{"formula": "SnTaTi", "sg": "I4/mmm, #139", "xc": "r²SCAN+SOC", "remark": "doubtful: it includes the strain energy of another functional's geometry", "formation energy [eV per atom]": -0.23}